Relaxed structures from a DFT study of GaAlAs2 (P-4m2) with C on 1.56% of the As sites (3.4×10²⁰ cm⁻³); ordered alloy, periodic array of neutral dopants, at the undoped r2SCAN lattice

They can include metastable forms, forms that only their symmetry keeps from distorting, and reference structures, such as a clean host or a free molecule. Many lattices were held, and may come from another functional.

A doped cell (32 Al, 63 As, 1 C and 32 Ga atoms), relaxed in r2SCAN on the undoped crystal's lattice:
128
Lattice="8.0284 8.0284 11.3381 8.0284 -8.0284 -11.3381 -8.0284 8.0284 -11.3381" pbc="T T T"
As 1.97 0.058 -18.497
Ga 4.012 -4.011 -17
Ga 3.981 0.019 -17.046
As 4.023 -1.996 -15.586
As 0 2.007 -15.6
As 4.012 2.007 -15.592
Al 2.01 -2.01 -14.176
Al -2.002 2.007 -14.181
Al 2.002 2.007 -14.181
Al 6.037 -2.042 -14.138
As 2.009 0 -12.762
As 6.022 -0.007 -12.76
As -2.009 4.014 -12.762
As 2.009 4.014 -12.762
As 6.022 4.021 -12.76
As 6.083 -4.05 -12.692
Ga 8.028 -0.05 -11.329
Ga 0 -0.001 -11.341
Ga 4.016 -0.01 -11.334
Ga -4.016 4.025 -11.334
Ga 0 4.015 -11.341
Ga 4.016 4.025 -11.334
Ga 8.028 4.064 -11.329
Ga 8.028 -7.69 -11.091
Ga 8.028 -4.352 -11.091
C 8.028 -6.021 -9.883
As 8.028 -2.096 -9.927
As 4.025 -2.02 -9.916
As 0 2.007 -9.916
As 4.015 2.007 -9.919
As 8.028 2.007 -9.929
As -4.025 6.034 -9.916
As 0 6.022 -9.917
As 4.025 6.034 -9.916
As 8.028 6.111 -9.927
Al 6.363 -6.021 -8.739
Al 9.693 -6.021 -8.739
Al 2.014 -2.007 -8.509
Al 6.042 -2.02 -8.498
Al 10.015 -2.02 -8.498
Al 2.01 2.007 -8.502
Al 6.026 2.007 -8.506
Al 10.031 2.007 -8.506
Al -2.014 6.021 -8.509
Al 2.014 6.021 -8.509
Al 6.042 6.034 -8.498
Al 10.015 6.034 -8.498
As 6.058 -4.073 -7.159
As 9.999 -4.073 -7.159
As 6.058 8.087 -7.159
As 2.008 -0.001 -7.089
As 6.02 -0.002 -7.092
As 10.037 -0.002 -7.092
As -2.008 4.015 -7.089
As 2.008 4.015 -7.089
As 6.02 4.016 -7.092
As 10.037 4.016 -7.092
As -2.012 8.03 -7.097
As 2.012 8.03 -7.097
Ga 4.047 -4.033 -5.708
Ga 8.028 -4.007 -5.696
Ga 12.01 -4.033 -5.708
Ga 0 0.008 -5.663
Ga 4.016 -0.003 -5.662
Ga 8.028 0 -5.67
Ga 12.041 -0.003 -5.662
Ga 0 4.006 -5.663
Ga 4.016 4.018 -5.662
Ga 8.028 4.014 -5.67
Ga 0 8.027 -5.671
Ga 4.047 8.047 -5.708
Ga 8.028 8.021 -5.696
As 8.028 -2.009 -4.251
As 8.028 6.024 -4.251
As 4.017 10.035 -4.254
As 4.006 -2.018 -4.248
As 12.051 -2.018 -4.248
As 0 2.007 -4.231
As 4.01 2.007 -4.241
As 8.028 2.007 -4.247
As 12.047 2.007 -4.241
As 0 6.016 -4.243
As 4.006 6.033 -4.248
As 0 10.035 -4.249
Al 1.991 -1.972 -2.8
Al 6.018 -2.004 -2.838
Al 10.039 -2.004 -2.838
Al 14.066 -1.972 -2.8
Al 2.013 2.007 -2.806
Al 6.021 2.007 -2.833
Al 10.036 2.007 -2.833
Al 14.044 2.007 -2.806
Al 1.991 5.987 -2.8
Al 6.018 6.018 -2.838
Al -2.007 10.035 -2.835
Al 2.007 10.035 -2.835
As 1.946 0.035 -1.354
As 6.018 0.001 -1.418
As 10.039 0.001 -1.418
As 14.111 0.035 -1.354
As 1.946 3.979 -1.354
As 6.018 4.013 -1.418
As 10.039 4.013 -1.418
As 2.006 8.022 -1.422
As 6.02 8.028 -1.424
As 2.006 12.049 -1.422
Ga 3.997 0.026 -0.005
Ga 8.028 0.008 0.002
Ga 12.06 0.026 -0.005
Ga 3.997 3.988 -0.005
Ga 8.028 4.007 0.002
Ga 12.06 3.988 -0.005
Ga 4.013 8.018 0.005
As 3.912 2.007 1.446
As 8.028 2.007 1.438
As 12.145 2.007 1.446
As 4.003 6.009 1.422
As 8.028 6.02 1.421
As 4.013 10.035 1.419
Al 5.97 2.007 2.822
Al 10.087 2.007 2.822
Al 6.014 6.021 2.829
Al 6.019 10.036 2.836
As 6.016 4.013 4.241
As 10.041 4.013 4.241
As 6.02 8.027 4.249
Ga 8.028 4.016 5.667
As 8.028 6.027 7.096
